Simulation summary

- Ag at the Σ27(115)[11̄0] STGB in fcc Cu, one Cu atom replaced by solute per 1.00 nm² of GB, 1.0 Å from the boundary plane: DFT-r2SCAN (remark: this method missed its lab check) E_seg relative to a substitutional site in bulk Cu (negative if bound) -0.27 eV
- cobalt at the coincidence-lattice interface of copper (111) with the nitrogen-terminated (0001) face of WC-type TaN, most open Cu site, solute density 1/0.66 nm⁻², coincidence cell 4:3, twist 30°, ε(TaN) = -0.6%, -0.6%: DFT-r2SCAN (remark: not checked against measurements; an idealized interface, with no sites tried inside the TaN) E_seg relative to a substitutional site in bulk Cu (negative if bound) 0.01 eV